An O atom (bonded to 1 Ga and 2 Zn; 3.84 Å from the defect) at an O vacancy (charge 0; the missing O was bonded to 4 Zn; nearest metals Zn at 1.7 Å, Zn at 1.8 Å, Zn at 2.0 Å, Zn at 3.1 Å and Zn at 3.3 Å) in amorphous ternary oxide containing gallium and zinc in a mole ratio of 1 to 2 was studied in LAK on r2SCAN geometries (remark: such values missed their lab check; a learned potential made the glass), where its C_Q(¹⁷O) equals 4.47 MHz.

An O atom (bonded to 2 In and 2 Zn; 2.94 Å from the defect) at an O vacancy holding two H (charge 0; as two H on metals; the missing O was bonded to 2 In and 2 Zn; nearest metals Zn at 1.8 Å, In at 2.2 Å, In at 2.4 Å, Zn at 2.6 Å and Ga at 3.3 Å) in a-InGaZnO (In:Ga:Zn = 1:1:2) was studied in r²SCAN (remark: such values missed their lab check; a learned potential made the glass), where its C_Q(¹⁷O) equals 2.81 MHz and its ηQ equals 0.42.

An O atom (bonded to 3 In and 1 Zn; 3.87 Å from the defect) at an O vacancy with one H 2.7 Å away (charge -1; as H on metal; the missing O was bonded to 4 In; the metals nearest to the vacant site are In at 1.9 Å, In at 2.3 Å, In at 2.6 Å, In at 2.7 Å and In at 2.8 Å) in amorphous In-Ga-Zn oxide (In:Ga:Zn = 3:1:1) was studied in r²SCAN (remark: such values missed their lab check; a learned potential made the glass; it may ionize in a larger cell; metals trap two of the electrons, and in HSE06 such forms are almost never as stable as charge +1), where its C_Q(¹⁷O) equals 3.85 MHz and its ηQ equals 0.41.

An O atom (bonded to 2 Ga and 2 Zn at 1.87 to 2.13 Å) in amorphous In-Ga-Zn oxide (In:Ga:Zn = 1:3:6) (defect-free, quenched sample 6) was studied in HSE06 on r2SCAN geometries (remark: such values missed their lab check; a learned potential made the glass), where its C_Q(¹⁷O) equals 4.56 MHz.

An O atom (bonded to 2 In and 2 Zn at 1.97 to 2.11 Å) in amorphous ternary oxide containing indium and zinc in a mole ratio of 2 to 1 (undefected host, quenched structure no. 7) was studied in r²SCAN (remark: such values missed their lab check; a learned potential made the glass; the sign means little, as η is near 1), where its C_Q(¹⁷O) equals -1.57 MHz and its ηQ equals 0.95.

Within HSE06 on r2SCAN geometries, an O atom (bonded to 3 In and 1 Zn at 1.95 to 2.19 Å) in amorphous ternary oxide containing indium and zinc in a mole ratio of 5 to 1 (undefected host, quenched structure no. 5) (remark: such values missed their lab check; a learned potential made the glass) is found to have a C_Q(¹⁷O) of -0.93 MHz.

An O atom (bonded to 1 In and 2 Ga; 2.62 Å from the defect) at interstitial H (charge +1; as a hydroxyl; nearest metals Ga at 2.4 Å, Ga at 2.5 Å, In at 2.6 Å, In at 2.6 Å and In at 2.7 Å) in amorphous ternary oxide containing indium and gallium in a mole ratio of 1 to 1 was studied in LAK on r2SCAN geometries (remark: such values missed their lab check; a learned potential made the glass), where its C_Q(¹⁷O) equals 5.82 MHz.

An O atom (bonded to 4 In; 2.70 Å from the defect) at interstitial H (charge +1; as a hydroxyl; nearest metals In at 2.6 Å, In at 2.6 Å, In at 2.6 Å, In at 2.7 Å and In at 2.8 Å) in amorphous In₂O₃ was studied in LAK on r2SCAN geometries (remark: such values missed their lab check; a learned potential made the glass), where its C_Q(¹⁷O) equals 1.60 MHz.

Within HSE06 on r2SCAN geometries, an O atom (bonded to 2 In and 1 Ga; to 2 In and 2 Ga without the defect; 1.83 Å from the defect) at an O vacancy (charge +2; the missing O was bonded to 1 In and 2 Ga; nearest metals Ga at 1.9 Å, In at 2.2 Å, Ga at 2.3 Å, Ga at 3.2 Å and Ga at 3.3 Å) in amorphous ternary oxide containing indium and gallium in a mole ratio of 1 to 5 (remark: such values missed their lab check; a learned potential made the glass) is found to have a C_Q(¹⁷O) of 4.96 MHz.

Within LAK on r2SCAN geometries, an O atom (bonded to 2 Ga; 1.63 Å from the defect) at interstitial H (charge +1; as a hydroxyl; nearest metals Ga at 2.2 Å, Ga at 2.4 Å, Ga at 2.7 Å, Ga at 2.7 Å and Ga at 2.8 Å) in amorphous ternary oxide containing indium and gallium in a mole ratio of 1 to 2 (remark: such values missed their lab check; a learned potential made the glass; includes a lasting rearrangement of the glass) is found to have a C_Q(¹⁷O) of -5.12 MHz.

Within HSE06 on r2SCAN geometries, an O atom (bonded to 2 In and 1 Zn; 2.96 Å from the defect) at an O vacancy holding one H (charge -1; as H on metal; the missing O was bonded to 2 In and 2 Zn; nearest metals Zn at 1.8 Å, In at 2.3 Å, In at 2.4 Å, Zn at 2.7 Å and Zn at 3.6 Å) in amorphous In-Zn oxide (In:Zn = 1:5) (remark: such values missed their lab check; a learned potential made the glass; it may ionize in a larger cell; metals trap two of the electrons, and in HSE06 such forms are almost never as stable as charge +1) is found to have a C_Q(¹⁷O) of 5.15 MHz.

An O atom (bonded to 3 In; 3.06 Å from the defect) at interstitial H (charge -1; as a hydroxyl; nearest metals In at 2.7 Å, In at 2.8 Å, In at 2.8 Å, In at 3.0 Å and In at 3.0 Å) in a-InGaZnO (In:Ga:Zn = 10:1:1) was studied in r²SCAN (remark: such values missed their lab check; a learned potential made the glass; metals trap two of the electrons, and in HSE06 such forms are almost never as stable as charge +1; includes a lasting rearrangement of the glass), where its C_Q(¹⁷O) equals 4.86 MHz and its ηQ equals 0.02.

Within r²SCAN, an O atom (bonded to 4 In; 3.80 Å from the defect) at an O vacancy holding two H (charge 0; as two H on metals; the missing O was bonded to 3 In and 1 Zn; nearest metals In at 2.0 Å, Zn at 2.3 Å, In at 2.5 Å, In at 2.5 Å and Zn at 2.6 Å) in a-InGaZnO (In:Ga:Zn = 2:1:3) (remark: such values missed their lab check; a learned potential made the glass) is found to have a C_Q(¹⁷O) of -2.59 MHz and a ηQ of 0.43.

Within LAK on r2SCAN geometries, an O atom (bonded to 1 In and 3 Zn; 3.44 Å from the defect) at an O vacancy (charge 0; the missing O was bonded to 4 Zn; nearest metals Zn at 1.6 Å, Zn at 1.9 Å, Zn at 1.9 Å, Zn at 3.0 Å and In at 3.6 Å) in a-InGaZnO (In:Ga:Zn = 1:1:4) (remark: such values missed their lab check; a learned potential made the glass; the sign means little, as η is near 1) is found to have a C_Q(¹⁷O) of 2.53 MHz.

Within r²SCAN, an O atom (bonded to 3 In and 1 Zn; 2.94 Å from the defect) at an O vacancy with one H 2.6 Å away (charge -1; as H on metal; the missing O was bonded to 1 In, 1 Ga and 2 Zn; the metals nearest to the vacant site are Ga at 1.6 Å, In at 1.7 Å, Zn at 2.2 Å, Zn at 2.3 Å and Zn at 3.6 Å) in a-InGaZnO (In:Ga:Zn = 2:1:1) (remark: such values missed their lab check; a learned potential made the glass; metals trap two of the electrons, and in HSE06 such forms are almost never as stable as charge +1) is found to have a C_Q(¹⁷O) of -2.23 MHz and a ηQ of 0.82.

Within LAK on r2SCAN geometries, an O atom (bonded to 2 Ga and 1 Zn; 1.91 Å from the defect) at interstitial H (charge -1; as a hydroxyl; nearest metals Zn at 2.3 Å, Zn at 2.4 Å, Ga at 2.6 Å, Zn at 2.8 Å and Ga at 3.1 Å) in amorphous In-Ga-Zn oxide (In:Ga:Zn = 1:2:1) (remark: such values missed their lab check; a learned potential made the glass; metals trap two of the electrons, and in HSE06 such forms are almost never as stable as charge +1) is found to have a C_Q(¹⁷O) of -3.77 MHz.

Within LAK on r2SCAN geometries, an O atom (bonded to 4 Zn; 2.24 Å from the defect) at an O vacancy holding two H (charge +2; as one H on metal and a hydroxyl; the missing O was bonded to 1 Ga and 3 Zn; nearest metals Ga at 1.7 Å, Zn at 2.1 Å, Zn at 2.1 Å, Zn at 2.3 Å and Zn at 3.4 Å) in amorphous Ga-Zn oxide (Ga:Zn = 1:5) (remark: such values missed their lab check; a learned potential made the glass; the sign means little, as η is near 1) is found to have a C_Q(¹⁷O) of 2.09 MHz.

An O atom (bonded to 2 Ga and 2 Zn at 1.96 to 2.09 Å) in amorphous Ga-Zn oxide (Ga:Zn = 2:1) (defect-free, quenched sample 4) was studied in HSE06 on r2SCAN geometries (remark: such values missed their lab check; a learned potential made the glass), where its C_Q(¹⁷O) equals 2.01 MHz.

Within r²SCAN, an O atom (bonded to 1 In and 3 Zn at 1.95 to 2.13 Å) in amorphous In-Zn oxide (In:Zn = 1:1) (defect-free, quenched sample 7) (remark: such values missed their lab check; a learned potential made the glass) is found to have a C_Q(¹⁷O) of 2.19 MHz and a ηQ of 0.83.

Within r²SCAN, an O atom (bonded to 2 Ga and 1 Zn; to 1 In, 2 Ga and 1 Zn without the defect; 2.82 Å from the defect) at interstitial H (charge -1; as H on metal; nearest metals Ga at 1.6 Å, In at 1.9 Å, Ga at 2.9 Å, In at 3.3 Å and Ga at 3.4 Å) in a-InGaZnO (In:Ga:Zn = 2:3:1) (remark: such values missed their lab check; a learned potential made the glass; usually not the lowest form at this charge; includes a lasting rearrangement of the glass) is found to have a C_Q(¹⁷O) of 4.07 MHz and a ηQ of 0.25.

An O atom (bonded to 3 Ga and 1 Zn at 1.85 to 2.20 Å) in a-InGaZnO (In:Ga:Zn = 1:4:1) (undefected host, quenched structure no. 5) was studied in r²SCAN (remark: such values missed their lab check; a learned potential made the glass), where its C_Q(¹⁷O) equals 3.92 MHz and its ηQ equals 0.56.

Within HSE06 on r2SCAN geometries, an O atom (bonded to 1 In, 1 Ga and 1 Zn; 2.97 Å from the defect) at an O vacancy holding two H (charge 0; as two H on metals; the missing O was bonded to 1 In, 1 Ga and 1 Zn; nearest metals Ga at 1.7 Å, Zn at 2.0 Å, In at 2.6 Å, Zn at 3.0 Å and In at 3.6 Å) in low-density a-InGaZnO₄ (ρ = 5.24 g/cm³) (remark: such values missed their lab check; a learned potential made the glass; includes a lasting rearrangement of the glass) is found to have a C_Q(¹⁷O) of 4.87 MHz.

Within LAK on r2SCAN geometries, an O atom (bonded to 1 Ga and 3 Zn; 3.36 Å from the defect) at interstitial H (charge -1; as a hydroxyl; nearest metals Ga at 2.5 Å, Zn at 2.6 Å, Zn at 2.8 Å, Zn at 2.8 Å and Ga at 3.1 Å) in amorphous ternary oxide containing gallium and zinc in a mole ratio of 1 to 1 (remark: such values missed their lab check; a learned potential made the glass; metals trap two of the electrons; includes a lasting rearrangement of the glass) is found to have a C_Q(¹⁷O) of 3.58 MHz.

An O atom (bonded to 1 In, 1 Ga and 1 Zn; to 1 In, 1 Ga and 2 Zn without the defect; 3.20 Å from the defect) at an O vacancy with one H 3.7 Å away (charge -1; as H on metal; the missing O was bonded to 1 In, 1 Ga and 2 Zn; the metals nearest to the vacant site are Zn at 1.6 Å, In at 2.0 Å, In at 2.2 Å, Zn at 2.3 Å and Ga at 3.0 Å) in a-InGaZnO (In:Ga:Zn = 4:2:3) was studied in HSE06 on r2SCAN geometries (remark: such values missed their lab check; a learned potential made the glass; it may ionize in a larger cell; metals trap two of the electrons, and in HSE06 such forms are almost never as stable as charge +1), where its C_Q(¹⁷O) equals 3.46 MHz.

An O atom (bonded to 1 In, 1 Ga and 1 Zn; to 1 In, 1 Ga and 2 Zn without the defect; 2.91 Å from the defect) at an O vacancy holding two H (charge +2; as one H on metal and a hydroxyl; the missing O was bonded to 1 In and 2 Zn; nearest metals Zn at 1.9 Å, Zn at 2.0 Å, In at 2.1 Å, In at 3.3 Å and Ga at 3.4 Å) in a-InGaZnO (In:Ga:Zn = 3:1:2) was studied in LAK on r2SCAN geometries (remark: such values missed their lab check; a learned potential made the glass), where its C_Q(¹⁷O) equals 4.11 MHz.

Within HSE06 on r2SCAN geometries, an O atom (bonded to 3 In and 1 Ga at 1.96 to 2.25 Å) in amorphous In-Ga-Zn oxide (In:Ga:Zn = 3:2:1) (defect-free, quenched sample 4) (remark: such values missed their lab check; a learned potential made the glass) is found to have a C_Q(¹⁷O) of 4.27 MHz.

An O atom (bonded to 2 In and 1 Zn; 2.97 Å from the defect) at an O vacancy (charge +2; the missing O was bonded to 2 In and 2 Zn; nearest metals Zn at 2.1 Å, In at 2.2 Å, In at 2.3 Å, Zn at 2.4 Å and Zn at 3.2 Å) in a-InGaZnO (In:Ga:Zn = 5:1:6) was studied in r²SCAN (remark: such values missed their lab check; a learned potential made the glass), where its C_Q(¹⁷O) equals 4.78 MHz and its ηQ equals 0.40.

Within r²SCAN, an O atom (bonded to 3 In; 3.66 Å from the defect) at interstitial H (charge +1; as a hydroxyl; nearest metals In at 2.5 Å, In at 2.6 Å, In at 2.7 Å, In at 2.7 Å and Ga at 3.2 Å) in amorphous ternary oxide containing indium and gallium in a mole ratio of 2 to 1 (remark: such values missed their lab check; a learned potential made the glass) is found to have a C_Q(¹⁷O) of 5.23 MHz and a ηQ of 0.41.

An O atom (bonded to 3 In and 1 Zn at 1.95 to 2.31 Å) in amorphous ternary oxide containing indium and zinc in a mole ratio of 1 to 3 (undefected host, quenched structure no. 7) was studied in HSE06 on r2SCAN geometries (remark: such values missed their lab check; a learned potential made the glass), where its C_Q(¹⁷O) equals 2.55 MHz.

Within r²SCAN, an O atom (bonded to 3 Ga at 1.83 to 1.93 Å) in amorphous Ga2O3 (defect-free, quenched sample 6) (remark: such values missed their lab check; a learned potential made the glass) is found to have a C_Q(¹⁷O) of 5.64 MHz and a ηQ of 0.57.

An O atom (bonded to 1 In, 1 Ga and 1 Zn; 3.59 Å from the defect) at interstitial H (charge +1; as a hydroxyl; nearest metals In at 2.6 Å, In at 2.7 Å, Ga at 2.7 Å, In at 2.8 Å and In at 3.0 Å) in a-InGaZnO (In:Ga:Zn = 2:1:2) was studied in HSE06 on r2SCAN geometries (remark: such values missed their lab check; a learned potential made the glass), where its C_Q(¹⁷O) equals 6.23 MHz.

Within r²SCAN, an O atom (neighbours In at 2.08 Å (which has 6 O), In at 2.09 Å (6 O), In at 2.19 Å (6 O); 2.63 Å from the defect) at interstitial H (charge -1; as H on metal; nearest metals In at 1.8 Å, Ga at 2.1 Å, In at 2.7 Å, In at 2.9 Å and In at 3.3 Å) in amorphous ternary oxide containing indium and gallium in a mole ratio of 3 to 1 (remark: such values missed their lab check; a learned potential made the glass; usually not the lowest form at this charge) is found to have a C_Q(¹⁷O) of -3.79 MHz and a ηQ of 0.63.